First-principles data

Ge4Se3S (No. 2), Zn interstitial defect, chemically ordered alloy by DD-RSH-CAM => distance between Zn and its nearest neighbor Se in the +2 charge state 2.43 angstrom, distance between Zn and its nearest neighbor S in the 0 charge state 2.32 angstrom